First-principles data

ScIn2AlGa2N6 (space group Cm) was studied in PW91 (remark: doubtful: it includes the strain energy of another functional's geometry), where its mixing enthalpy with respect to Cm ScIn2Ga3N6 and Cm ScIn2Al3N6 equals -0.441 meV atom⁻¹.